According to DFT-PBEsol, a (110) film of Ba2AuSb (about 12 Å thick (on the ordered crystal's own axes), with P for the outermost Sb) has a VBM depth below vacuum of 2.96 eV.
At the DFT-HSE06 level, the (110) face of Pb4SnS5 (C2/m) (7.8 Å film) shows a VBM depth below vacuum of 5.15 eV.
According to DFT-HSE06, the (111) face of antifluorite K2Po (14.3 Å film) has a VBM depth below vacuum of 3.91 eV.
At the mBEEF level, the (010) face of MgHg4STe4 (Imm2) (9.1 Å film) shows a VBM depth below vacuum of 5.26 eV.